{"compound": "In3Au2SbP4", "space_group": "Cm", "method": "PBEsol+D3(BJ)", "remark": "doubtful: it includes the strain energy of another functional's geometry", "alloy formation enthalpy from the C2/m parent compounds In3Au2Sb5 and In3Au2P5 [meV atom⁻¹]": 15.88}